Simulation summary

Al5 As3 P2 (C2, No. 5) / PET-MAD-S 1.6 (machine-learned potential) / B_0 72 GPa
TaPt intermetallic (Pmma, No. 51) / DFT (PBEsol) / B_0 270 GPa
ZrIrGe (zirconium iridium germanide) (Pnma, No. 62) / DFT (PBEsol) / B_0 204 GPa
Fe₂Co₇Si₃ (iron cobalt silicide) (Immm, No. 71) / r2SCAN meta-GGA / B_0 237 GPa